DFT results

We ran LDA on r2SCAN geometries on slip on (010) with slip vector [100] in NiGe (Pnma, orthorhombic) (between atomic planes 1.72 Å apart, axes b < a < c) (remark: not checked against measurements) and found that its unstable SFE with out-of-plane relaxation only is 1850 mJ/m².

We ran ωB97X-D3(BJ) on the gas-phase reaction Hf(CH3)2Cp2 + SiF(OH)(OSiH3)2 → Hf(OSiF(OSiH3)2)(CH3)Cp2 + CH4 (second reactant: a molecular model of a silanol beside a fluoride; surface modeled: silica) and found that its newly formed Hf–O bond distance in product 1 is 2.00 Å, its first-product Mayer bond order for the newly created Hf–O bond is 0.84, its first product's Hirshfeld charge on hafnium is 0.59 e, its H–C internuclear separation for the new bond in the second-listed product is 1.10 Å and its MBO of the newly formed H–C bond in product 2 is 1.00.

We ran r2SCAN+rVV10 on a free-standing (001) film of 6 cation layers cut from polar orthorhombic (Pca21) ZrO2 (polar axis c, with 2 H2O taken up on each face and 1 × (H⁺ taken off on the positive face and H⁺ added on the negative face) per 27 Å² cell) (remark: not checked against measurements) and found that its effective coordination number in cation layer 1, counted from the positively polarized surface is 6.7, its effective coordination number in cation layer 2, counted from the positively polarized surface is 6.8, its effective coordination number in cation layer 3, counted from the positively polarized surface is 6.8, its effective coordination number in cation layer 4, counted from the positively polarized surface is 6.8, its effective coordination number in cation layer 5, counted from the positively polarized surface is 6.7 and its effective coordination number in cation layer 6, counted from the positively polarized surface is 6.7.

We ran optB88-vdW//rev-vdW-DF2 on MoO2F/Mo(321) (remark: the same calculation in rev-vdW-DF2 missed its lab check) and found that its adsorbate binding energy (negative = attractive) is -6.14 eV and its formation energy referenced to solid Mo and gas-phase HF, H2O and H2 is -4.61 eV.

We ran optB88-vdW//rev-vdW-DF2 on the surface reaction CH2NC(CH3)NC_ads → CHNC(CH3)NC_ads + H_ads on single-crystal Ru(0001) (remark: not checked against measurements) and found that its reaction energy with each species adsorbed separately is -0.26 eV.

When a top Hf atom (originally bonded to 5 F and 1 O) carrying 3 acac (the surface has 3 F fewer) on amorphous HfO2 surface with an F coverage of 6.7 nm⁻² (1.19 nm² cell) is calculated with r2SCAN+rVV10 (remark: a state may be metastable; crowded by its periodic images; one patch of a glass that a learned potential made; the surface is metastable, as it has a lower form), the Bader charge of the Hf atom is 2.80 e, the Σq_Bader over the ligands is -2.09 e, the outward displacement Δz of the hafnium atom is 0.14 Å, the shortest bond distance from the Hf atom to the surface is 1.94 Å and the number of surface atoms still bonded to the Hf atom is 3.

We ran r2SCAN+rVV10 on Zn grown pseudomorphically on Nb(100) (2 monolayers) and found that its work function, φ is 4.25 eV, its nearest-neighbour distance between first-layer atoms and substrate Nb atoms is 2.83 Å, its Bader charge q per atom, first atomic layer is -0.30 e and its surface-layer spin moment per atom, magnitude, from Hirshfeld analysis is 0.00 μ_B.

We ran DFT-HSE06 on the complex formed by a fluorine dopant on a carbon site and a vacant silicon site in 4H-SiC (on the hexagonal site of Si and the quasi-cubic site of C, net spin 2 μB at charge +1 and 1 μB at charge 0, in a metastable form at charge 0) (remark: the carrier changes its orbital on the way; such barriers missed their lab check, and real ones can be far lower) and found that its Marcus barrier for electron capture in charge state +1 is 0.76 eV, its classical barrier to hole trapping by the defect in charge state 0, from configuration-coordinate curves is 1.66 eV and its Marcus hole-capture barrier, q = 0 is 1.37 eV.

When gaseous MoCl(PMe3)2 (name: chlorobis(trimethylphosphine)molybdenum) is calculated with ωB97M-V//ωB97X-D3(BJ) (remark: not checked against measurements), the ionization energy without geometry relaxation is 5.55 eV, the adiabatic ionization energy is 5.15 eV, the E(neutral) − E(anion) with both at the neutral equilibrium geometry is 0.10 eV, the adiabatic electron affinity (EA_a) is 0.40 eV and the anion vertical electron detachment energy (VEDE) is 0.71 eV.

We ran LAK + Boltzmann transport with a constant mean free path on h-ZrRuP (r2SCAN structure) (remark: the same calculation in r2SCAN missed its lab check; so anisotropic that a polycrystal's value can lie far from the mean) and found that its apparent carrier concentration from the magnitude of the mean Hall coefficient at 295 K is 1.08 ×10²² cm⁻³ and its Hall mobility per nm of mean free path at 295 K is 3.68 cm²/Vs.

When CpH on the Hf/N-terminated HfN(100) surface is calculated with r2SCAN+rVV10//rev-vdW-DF2 (remark: the same calculation in rev-vdW-DF2 missed its lab check on binding energies; the program warned about an electronic state), the ΔG_ads (harmonic approximation, 200 °C, 10 Pa) is -0.94 eV, the ΔG_ads (harmonic approximation, 300 °C, 10 Pa) is -0.67 eV and the ΔG_ads (harmonic approximation, 400 °C, 10 Pa) is -0.39 eV.

When the reaction F* + SiMe3(NMe2) → NMe2* + SiMe3F (SiMe3(NMe2) = (dimethylamino)trimethylsilane) on TiN(111):F (one F in each N site of the next layer to grow) (0.93 nm² cell) is calculated with RPBE//r2SCAN+rVV10 (remark: r2SCAN+rVV10 missed its lab check on barriers; a higher saddle may lie on the way; a structure isn't fully relaxed), the activation barrier relative to the adsorbed state is 4.03 eV and the saddle-point energy relative to the isolated reactants is 4.37 eV.

We ran rev-vdW-DF2 on Ta in place of one Si atom in the top plane of the Ru/Si-terminated CsCl-type RuSi(110) surface (remark: this method missed its lab check on pure metals) and found that its E_f(Ta_Si) with respect to solid Ta and Si is 0.52 eV and its segregation energy ΔE_seg referenced to a like site 4.2 Å beneath the surface (negative values favour this site) is 0.12 eV.

We ran harmonic transition-state theory on optB88-vdW//rev-vdW-DF2 on the elementary step Si3H8* + Cl* → SiH3SiH2SiH2* + HCl* on Ni/Si-terminated NiSi(111) (remark: the same calculation in rev-vdW-DF2 missed its lab check on barriers) and found that its log10 of the forward reaction rate per site in s⁻¹ at unit coverages and 200 °C is -2.1, its log10 of the forward reaction rate per site in s⁻¹ at unit coverages and 300 °C is 0.3, its log10 of the forward reaction rate per site in s⁻¹ at unit coverages and 400 °C is 2.0 and its log10 of the backward rate constant in site⁻¹ s⁻¹ at 300 °C and unit coverages is 7.2.

When an In atom (bonded to 6 O; 3.82 Å from the defect) at interstitial H (charge -1; as H on metal; nearest metals In at 1.8 Å, In at 2.1 Å, Zn at 2.2 Å, Zn at 2.8 Å and Ga at 3.0 Å) in amorphous In-Ga-Zn oxide (In:Ga:Zn = 4:1:1) is calculated with DFT-r2SCAN (remark: not checked against measurements; a learned potential made the glass; the structure isn't a minimum in HSE06; usually not the lowest form at this charge; without the cell's charged background, about 0.2 eV higher per unit of positive charge; with the core hole its sign may differ), the In 1s binding energy shift in the initial-state approximation, relative to the In mean in the pristine film is 0.31 eV and the initial-state chemical shift of the In 1s XPS binding energy from the same atom's defect-free value is 0.01 eV.

When the band of the bend of CH bonded to two C (mixed with the C-C stretch of CH bonded to two C; bend of CH bonded to two C and Hf; the 3rd highest in wavenumber of 7 such; one mode per cell) at the reacting site after the step O-H* + Hf(MeCp)2Me(OMe) → O-Hf(MeCp)2(OMe)* + CH4 on hydroxyl-terminated α-Al2O3(0001) (15.3 μ-OH/nm²) (1.4 nm² cell) is calculated with rev-vdW-DF2 (remark: not checked against measurements; the product may have lower forms), the IIR per cell (E ⊥ surface) is 0.2 km/mol.

When Ti3O (P-31c, trigonal) is calculated with RPBE//rev-vdW-DF2 (remark: not checked against measurements), the ΔHf(298 K) from Ti(s) and O2(g, 1 bar), harmonic approximation is -1.285 eV/atom.

We ran RPBE//rev-vdW-DF2 on the H-elimination step cyclo[CH2CH2CH2CHCH]* → cyclo[CH2CH2CHCHCH]* + H* on an Ni(111) slab and found that its Ea,app (from the gas-phase reactant) is 0.73 eV.

We ran ωB97M(2)//PBE0-D3(BJ) on the gas-phase reaction Si(NEtMe)(OMe)3 → SiH(OMe)3 + MeN=CHMe (remark: not checked against measurements) and found that its ΔrH(298 K) is 147.7 kJ/mol.

When the reaction step from Al(CH3)2* and WOF4* to Al(CH3)2F* and WOF3* on the W(110) facet is calculated with optB88-vdW//rev-vdW-DF2 (remark: this method puts whole depositions too far uphill; a bond is so stretched that an adsorbate may be little more than its pieces), the reaction energy with each species adsorbed separately is -1.22 eV.

When wurtzite AlN with Ca on 16.7% of the cation sites and Zr on 16.7% of the cation sites ((0001) film at -2% biaxial strain, one quasi-random Al32Ca8Zr8N48 cell, single domain) is calculated with DFT (LDA) (remark: not checked against measurements), the elastic stiffness C11 is 272 GPa, the elastic stiffness C12 is 143 GPa, the elastic stiffness C13 is 130 GPa, the elastic stiffness C33 is 251 GPa and the elastic stiffness C44 is 64 GPa.

When the gas-phase reaction Al(CH3CH(CH3)O)(CH3)2 + cyclo[OSiH2OSiH2OSiH2] → Al(OSiH2OSiH2OSiH2OCH(CH3)2)(CH3)2 (second reactant: a molecular model of a siloxane ring of three Si; surface modeled: silica) is calculated with ωB97X-D3(BJ) (remark: the new group bends back onto the metal, which a surface may not allow; the bond is only partly broken in the product), the Hirshfeld charge of the aluminum atom in the product is 0.48 e and the q(Si) at the reaction center of the product molecule (Hirshfeld) is 0.49 e.

We ran DFT-r2SCAN on an O atom (neighbours Ga at 1.82 Å (which has 4 O), Ga at 1.88 Å (6 O), Ga at 2.07 Å (5 O); 2.54 Å from the defect) at interstitial H (charge -1; as H on metal; nearest metals Ga at 1.8 Å, In at 2.0 Å, In at 2.7 Å, In at 3.0 Å and Ga at 3.0 Å) in amorphous In-Ga-Zn-O (In:Ga:Zn = 2:2:1) (remark: such values missed their lab check; a learned potential made the glass; usually not the lowest form at this charge) and found that its oxygen-17 quadrupolar coupling C_Q is 5.25 MHz and its asymmetry ηQ of the quadrupole coupling tensor is 0.27.

When the reaction SiH3* → SiH2* + H* on Si/Ti-terminated Ti5Si3(0001) is calculated with rev-vdW-DF2 (remark: not checked against measurements; the program warned about an electronic state), the reaction energy with each species adsorbed separately is -0.65 eV.